[r2SCAN] YZnIn (space group P6_3mc): states at the Fermi level = 0.14 per eV per atom
[r2SCAN] Ba4Au3 (space group R-3m): states at Fermi level with spin-orbit coupling = 0.75 per eV per atom
[r2SCAN] Hf2WZn (space group P4/mmm): mean Bader basin volume (Hf) = 15.2 Å³, mean Bader basin volume (W) = 23.4 Å³, mean Bader basin volume (Zn) = 19.4 Å³
[r2SCAN+rVV10] La3NSe2 (space group C2/c): reflectance (450 nm) = 20 %, reflectance (550 nm) = 12 %, reflectance (633 nm) = 10 %, reflectance (650 nm) = 12 %
[r2SCAN] Co2IrPd (space group P4/mmm): log moment slope with log volume = 0.43, hydrostatic bulk modulus = 216 GPa
[r2SCAN] Cu2HgMnSe4 (space group I-42m): electrons per atom (filled shells, Cu 3d) = 9.6, band centre from the Fermi level (filled shells, Cu 3d) = -2.25 eV, electrons per atom (filled shells, Hg 5d) = 9.9, band centre from the Fermi level (filled shells, Hg 5d) = -6.74 eV, electrons per atom (filled shells, Mn 3d) = 5.3, band centre from the Fermi level (filled shells, Mn 3d) = -2.90 eV
[r2SCAN shifted to the HSE06 gap] NaBiCrMoO8 (space group I-4): refractive index at 589 nm (across c) = 2.53, refractive index at 589 nm (along c) = 2.34
[r2SCAN] TiCuGa (space group P6_3/mmc): largest spin moment within a sphere = 0.54 μB